| Crystal | Theory | Reactant Pt-P distance to the leaving group [Å] | Total Wiberg-Mayer bond order to the leaving ligand | Relaxed bond force constant k_relaxed for the bond that dissociates [N/m] | net Bader charge on the leaving group in the reactant [e] | Vertical bond dissociation energy, electronic energy only [kJ mol⁻¹] |
|---|---|---|---|---|---|---|
| gas-phase reaction Pt(PMe3)4 → Pt(PMe3)3 + PMe3 | PBE0-D3(BJ) | 2.271 | 0.49 | 176 | 0.16 | 191 |